- Zn4Ge3Se10 (I-42d): AMSET (on r2SCAN's bands) photodiode electron mobility μ_n 76.6 cm2/V·s, hole drift mobility in the photodiode 22.2 cm2/V·s